Simulation summary

The (101) surface of MnGaSi (I4/mmm) (8.7 Å film) was studied in r2SCAN+rVV10 (remark: doubtful), where its WF equals 4.4 eV.
The (11-20) surface of Zr2Pd3NiAl2 (P3m1, No. 156) (d_slab = 6.3 Å) was studied in HSE06 hybrid DFT, where its WF equals 4.3 eV.
The (10-10) surface of Sc4IrCu2Zn (R-3m, No. 166) (d_slab = 6.6 Å) was studied in N12, where its WF equals 3.1 eV.
Within DFT-LDA, the (110) surface of ordered Sn0.5Si1.5GeC (Fmm2, No. 42) (d_slab = 7.4 Å) is found to have a WF of 4.6 eV.
The (010) surface of Fe2Hf3Si4 (C2/m, No. 12) (d_slab = 7.8 Å) was studied in GGA-PBEsol, where its WF equals 4.5 eV.
The (110) surface of TiW4 (I4/m) (10.0 Å film) was studied in r2SCAN meta-GGA, where its WF equals 4.1 eV.
Within r2SCAN meta-GGA, the (11-20) surface of Zr2NiAsP (P63/mmc, No. 194) (d_slab = 3.8 Å) is found to have a WF of 4.1 eV.
Within r2SCAN meta-GGA, the (110) surface of HfIr2Zn (Fm-3m, No. 225) (d_slab = 8.8 Å) is found to have a WF of 4.6 eV.
Within rev-vdW-DF2, a (110)-oriented slab of Mg2AuAg (thickness: approx. 9 Å) is found to have a WF of 4.3 eV.
Within GGA-PBEsol, the (100) surface of ZrPd2Cu (Pmmn, No. 59) (d_slab = 9.1 Å) is found to have a WF of 4.4 eV.
Within HSE06 hybrid DFT, the (101) surface of Ta4Ir5Zn (P4/mmm) (11.4 Å film) is found to have a WF of 4.3 eV.
The (0001) surface of MgCoO3 (R-3, No. 148) (d_slab = 13.5 Å) was studied in GGA-PBEsol, where its WF equals 6.6 eV.
Within GGA-PBEsol, a (11-20)-oriented slab of ordered Sc2In0.5Al0.5 (≈7 Å thick, Al → Cd substitution at the outermost Al sites) is found to have a WF of 3.9 eV.
Within HSE06 hybrid DFT, the (11-20) surface of LuLaO2 (R-3m, No. 166) (d_slab = 6.7 Å) is found to have a WF of 2.8 eV.
Within GGA-PBEsol, a free-standing 2D crystal of VPtSe4 (remark: doubtful) is found to have a WF of 4.6 eV.
The (001) surface of Sc5GeS4 (I4/m) (10.4 Å film) was studied in optB86b-vdW, where its WF equals 3.3 eV.